Calculations on fluorine at the (110) twist boundary (Σ3) of bcc molybdenum (interstitial site, solute coverage 4.75 atoms/nm²) with PBEsol + Landauer transport (remark: the same calculation in r2SCAN missed its lab check on pure metals' clean boundaries; may not be converged) yield a specific resistance added to the clean boundary's of 0.493 fΩ m², a specific resistance of 1.23 fΩ m², a mean electron reflection probability of 59.6 % and a Landauer conductance per area of 0.4833 ×10¹⁵ S/m².